Computed values

We ran DFT-r2SCAN on an O atom (neighbours Ga at 1.83 Å (which has 4 O), Zn at 2.00 Å (5 O), In at 2.12 Å (4 O); 2.41 Å from the defect) at an O vacancy holding one H (charge 0; as H on metal; the missing O was bonded to 1 In and 2 Ga; nearest metals Ga at 1.7 Å, In at 2.3 Å, Ga at 2.5 Å, Ga at 3.5 Å and Zn at 3.6 Å) in InGaZnO₄ in a low-density amorphous state at 5.53 g/cm³ (remark: not checked against measurements; a learned potential made the glass; it may ionize in a larger cell; this form is never the stable one in HSE06) and found that its ¹⁷O Fermi contact term is -51.6 MHz, its principal ¹⁷O hyperfine coupling constant of smallest magnitude is -41.8 MHz, its intermediate-magnitude ¹⁷O A-tensor principal component is -41.9 MHz and its largest-magnitude principal value of the ¹⁷O hyperfine tensor is -71.2 MHz.